Computed values

Within BEEF-vdW, Zr6CoIn2 [P-62m] is found to have a theoretical Eg of 0.00 eV.
Within DFT-PBEsol, the CrAs2(100) surface [C2/m] (d_slab = 15.3 Å) is found to have a WF of 4.59 eV.
Ta5Pt [Cmmm] was studied in DFT-r2SCAN, where its formation energy from the elements equals -0.25 eV/atom.
Nb3Mo5CN7 [Pm] was studied in DFT-r2SCAN, where its cell parameter a equals 4.991 Å, its unit-cell parameter b equals 2.890 Å and its unit-cell parameter c equals 11.47 Å.